Simulation summary

Q: What does RPA+ on r²SCAN's orbitals give for Au migration by the interstitial mechanism in AlAs (zinc-blende, charge -1)?
A: The migration barrier in all three dimensions is 0.76 eV.

Task: estimate the HSE06 result for Sn interstitial migration in rhombohedral lithium tantalate (+4 charge state) (remark: In r2SCAN the search met a form with two or more host atoms on other elements' sites, 2.0 eV under the path's top).
Answer: energy barrier for three-dimensional migration 4.04 eV

Task: estimate the r²SCAN result for diffusion of O-site C via O vacancies in rutile tin dioxide (neutral, unpaired electrons: 2) (remark: At the lowest form or the saddle a carrier is only weakly bound, and spreads over much of the supercell).
Answer: migration energy along [0 0 1] 2.39 eV, max. ETS over solute jumps 1.93 eV and Em (3D, upper bound) 2.68 eV

Task: estimate the HSE06 result for C interstitial migration in β-gallium oxide (neutral) (remark: this method missed its lab check).
Answer: migration energy along the [0 1 0] direction 1.78 eV